DFT results

According to r2SCAN+rVV10, the band of the bend of SiH bonded to Ge (mixed with the bend of SiH bonded to three Si; one mode per cell) at the reacting site after the step SiH3* → SiH* + H2(g) (at two bonded surface atoms (Ge-SiH3 and Ge-H)) on otherwise hydrogen-covered silicon (110) face (in-plane cell area of 1.3 nm²) (remark: the product may have lower forms) has a vibrational frequency in the harmonic approximation of 616 cm⁻¹ and a harmonic wavenumber after deuteration (H → D) of 446 cm⁻¹.
At the r2SCAN+rVV10 level, the band of the Si-O stretch of OH bonded to Si (mixed with the bend of OH bonded to Si; motion of the slab's own bonds; 3 modes per cell) at the reacting site before the step O-H* + SiPh(OMe)3 → O-SiPh(OMe)2* + MeOH on hydroxylated (101) face of α-cristobalite SiO2 with 4.9 OH nm⁻² present as single silanols (in-plane cell area of 1.6 nm²) (remark: such values missed their lab check in r2SCAN+rVV10) shows an intensity-weighted band center in the harmonic approximation of 908 cm⁻¹ and a harmonic wavenumber after deuteration (H → D) of 906 cm⁻¹.